DFT results

compound  symmetry  method  formation energy [eV per atom]
Ni1 P1 Si1 W1  P6_3mc  DFT (PBE)  -0.36